Calculated properties

Formula	Symmetry	System	Theory	Result
GeSi11	C2	+1.5% shear strain between [100] and [010]	GFN1-xTB (tight binding)	conduction-band effective mass 0.37 m_0
marcasite iron ditelluride	-	+2% [010] uniaxial strain	GGA-PBEsol	DOS within ~0.2 eV of EF 0.119 states/eV per atom; E_strain 5.691 meV/atom; uniaxial stress σ (positive in tension) 4.502 GPa